DFT results

| Crystal | Symmetry | System | Method | Remark | Result |
|---|---|---|---|---|---|
| MoPt2Ge3 | Pmc21 | (010) surface, 9.3 Å film | WC | - | work function 4.34 eV |
| chalcopyrite CuBSe2 | I-42d | Hf substituting for Cu, 1 in 8 | vdW-DF2 | - | total magnetization of the cell 1.071 μ_B; maximum local spin moment 0.454 μ_B |
| EuZn2Sn2 | P4/nmm | (100) surface, 4.5 Å film | HISS | doubtful | density of states N(E) averaged over approximately E_F ± 0.2 eV 0.428 states/eV per atom; spin polarization near the Fermi level -12.43 % |
| WHf₂S₆ | P-31m | - | PBEsol | - | density ρ 6.846 g/cm3; avg. NN distance r_NN 2.414 Å; lattice parameter a 6.160 Å; unit-cell parameter c 5.411 Å; mean nearest-neighbour (NN) distance of hafnium for a coordination number of 6 2.515 Å |
| Hf3GaN2 | P63/mmc | neutral C interstitial, 48-atom cell, from the pure elements | r2SCAN | - | energy of formation 2.06 eV |
| Ti₄CO₅ | C2/m | - | MACE-MPA-0 (machine-learned potential) | - | lowest zone-center optical phonon frequency (negative if imaginary) 129.3 cm^-1 |
| Ni₃Cu₂Al₃ | P-1 | - | PET-OMat-S (machine-learned potential) | - | E_f -0.40 eV per atom |
| ordered Sn₀.₄Ge₀.₆ | Cm | Si_Sn defect (next to 3 Ge and 1 Sn), sublattice concentration 1/12 | r2SCAN | - | density of states N(E) averaged over approximately E_F ± 0.4 eV 0.061 states/eV per atom |
| LiSr₃IrO₆ | R-3c | La_Sr defect, sublattice concentration 1/12 | PBEsol | - | density of states N(E) averaged over approximately E_F ± 0.4 eV 0.408 states/eV per atom; spin polarization near the Fermi level -48.68 %; total magnetization of the cell 6.956 μ_B; maximum local spin moment 0.805 μ_B |
| Ti6PdAu | Pm-3 | In substituting for Pd, 1 in 4 | r2SCAN | - | density of states N(E) averaged over approximately E_F ± 0.4 eV 1.064 states/eV per atom |
| HfO₂(1 0 0) | C2/m | t_film = 10.3 Å | r2SCAN | - | ionization energy 7.42 eV |
| Ag₂H₂OFI | P2₁ | - | HISS | doubtful: this method may have relaxed the cell to another structure than the given one | calculated largest E_g near the Fermi energy 3.303 eV; calculated energy gap between occupied and unoccupied states 3.303 eV |
| TaNbN | P-3m1 | - | MACE-MPA-0 (machine-learned potential) | - | average volume per atom 13.4 Å³ per atom |
| Cs₂KMoF₆ | Fm-3m | neutral V_F defect, 30-atom cell, chemical potentials of the pure elements | HSE06 | doubtful: it includes the strain energy of another functional's geometry | energy of formation 5.69 eV |
| CaP4 | P21/c | - | HISS | - | calculated smallest direct gap 2.059 eV; hole effective mass m_h* harmonically averaged over directions 0.625 mₑ |
| rock-salt CrN(0 0 1) | Fm-3m | t_film = 6.1 Å | PBEsol | not the ground state | calculated E_g 0.00 eV |